Simulation summary

Task: estimate the r2SCAN+U result for VAlMnO$_{4}$ [Imma, no. 74].
Answer: net moment 0.00 μB/atom

Task: estimate the PBE result for TaCoCa$_{2}$O$_{6}$ [P2$_{1}$/c, no. 14].
Answer: energy of formation -2.52 eV/atom

Task: estimate the r2SCAN result for FeAgLiF$_{6}$ [Pc, no. 7].
Answer: calculated least direct gap 0.82 eV

Q: What does r2SCAN+D4 give for Nb$_{2}$I$_{7}$Br [Cm, no. 8]?
A: The net moment is 0.00 μB/atom.